First-principles data

Within PBEsol+D3(BJ), the (11-20) surface of InGaAsSb in R3m (8.8 Å film) is found to have a CBM depth below vacuum of 4.0 eV.